DFT results

Q: What does r2SCAN, of the electrons alone, at long wavelengths give for Cd2At2IO9(IO3) (space group P21)?
A: The birefringence δ is 0.044 and the refr. index is 2.141.

Q: What does r2SCAN, of the electrons alone give for AlOI (space group Pmmn)?
A: The birefringence δ is 0.299 and the refr. index is 2.044.

Task: estimate the r2SCAN, of the electrons alone, at long wavelengths result for K₂SnBr₆ (space group P2₁/c).
Answer: birefringence δ 0.003 and refr. index 1.832

Q: What does r2SCAN, of the electrons alone, at long wavelengths give for KTlTe₂ (space group P6̄m2)?
A: The birefringence δ is 0.547 and the refr. index is 2.510.

Task: estimate the HSE06, of the electrons alone, at long wavelengths result for LiMoO₃F (space group C2/m).
Answer: birefringence δ 0.278 and refr. index 1.750

Task: estimate the r2SCAN, of the electrons alone, at long wavelengths result for defect chalcopyrite HgGa₂Te₄.
Answer: birefringence δ 0.034 and refr. index 3.170

Q: What does r2SCAN, of the electrons alone, at long wavelengths give for Pb2HgO2F2 (space group C2/m)?
A: The birefringence δ is 0.171 and the refr. index is 2.050.

Task: estimate the r2SCAN, of the electrons alone, at long wavelengths result for Rb₂MoSe₄ (space group Pnma).
Answer: birefringence δ 0.151 and refr. index 2.292

Q: What does r2SCAN, of the electrons alone, at long wavelengths give for BiSbSe₂S (space group P3m1)?
A: The birefringence δ is 1.213 and the refr. index is 3.844.

Q: What does HSE06, of the electrons alone, at long wavelengths give for NaBeH₃ (space group R3̄c)?
A: The birefringence δ is 0.010 and the refr. index is 1.584.

Task: estimate the r2SCAN, of the electrons alone, at long wavelengths result for tetragonal CsAuCl3 perovskite (space group I4/mmm).
Answer: birefringence δ 1.696 and refr. index 3.115

Q: What does HSE06, of the electrons alone, at long wavelengths give for NaTl2InF6 (space group Fm-3m)?
A: The birefringence δ is 0.000 and the refr. index is 1.620.